Computed values

formula, space group, method, remark, result
La5O12Si2, "C2/m, no. 12", WC, -, density of states within about 0.4 eV of the Fermi level 0.548 states/eV per atom
LaGa2Si2, P-3m1, PET-OMat-S (machine-learned potential), without LO-TO splitting, highest zone-center phonon 284 cm-1